Computed values

r²SCAN predicts that CaTeO₃ (calcium tellurite) in P2₁ has a formation energy of -2.1 eV per atom. Experimentally, CaTeO3 (phase not stated) has a formation enthalpy of -1123 kJ/mol, or -2.328 eV/atom.